vdW-DF-cx predicts that Ni3InN (Pm-3m) has a DOS within ~0.4 eV of E_F of 0.473 states/eV per atom.
r2SCAN+rVV10+SOC predicts that lead replacing gallium (PbGa) in delafossite AgGaO2 (R-3m) (1 of 13 replaced) has a substitutional energy of 4.59 eV.
PBEsol+DMFT predicts that iron replacing manganese (FeMn) in Ge2MnSe4 (R-3m) (1 of 4 replaced) has a maximum PM-phase persistent d-shell moment of 3.874 Bohr magnetons and a largest unscreened (instantaneous) d-shell local moment of 4.005 Bohr magnetons.
PBEsol gives Mg2Cd3S4Se (R3m) a Voigt–Reuss–Hill shear modulus of 17.02 GPa, a modulus of elasticity (Hill average) of 46.46 GPa, a C11 of 86.35 GPa and a C12 of 45.95 GPa.
HSE06 gives Ba2HgSbBi (Cmc21) a calculated band-gap energy of 0.26 eV.
PBEsol predicts that germanium replacing gallium (GeGa) in chalcopyrite CuGaS2 (1 of 8 replaced) (remark: doubtful) has a net spin magnetisation per cell of 0.081 Bohr magnetons and a largest atomic spin magnetic moment of 0.010 Bohr magnetons.
r²SCAN predicts that the (010) surface of CsK2Br3 (Immm) (3.4 Å film) has a specific surface energy of 0.12 J/m2.
PBEsol gives a (101)-oriented Ni2AuSn surface (I4/mmm) (film thickness 13.2 Å) a work function φ of 4.72 eV.
r2SCAN+SOC predicts that a (101)-oriented Sr2Cu surface (I4/mcm) (film thickness 12.9 Å) has a calculated band-gap energy of 0.00 eV.
PBEsol predicts that a (001) film of PtCu2 (about 11 Å thick) has a work function φ of 5.38 eV.
r²SCAN predicts that the (110) surface of HfTiMoCo (F-43m) (8.8 Å film) has a specific surface energy of 2.42 J/m2.
PBEsol predicts that a neutral As vacancy in SrRu2GeAs (I4mm) (25-atom cell) has a DOS within ~0.4 eV of E_F of 0.557 states/eV per atom.
PBEsol predicts that the (0001) surface of Mn2PtNi9 (P-3m1) (6.1 Å film) has a work function φ of 5.09 eV.
r²SCAN gives La substituting for Y (15-fold site) in Y2Co12P7 (P-6) (1 in 4) a substitutional energy of 1.02 eV.
r2SCAN+rVV10 predicts that IrCo2Ni3Si6 (Pmm2) has a DOS within ~0.4 eV of E_F of 0.266 states/eV per atom, a spin polarization near E_F of -21.75 % and a largest atomic spin magnetic moment of 0.630 Bohr magnetons.
SevenNet-l3i5 (machine-learned potential) predicts that a neutral Co vacancy in Nb2Co3Cu (R-3m) (24-atom cell, from the pure elements) has a formation enthalpy of 1.34 eV.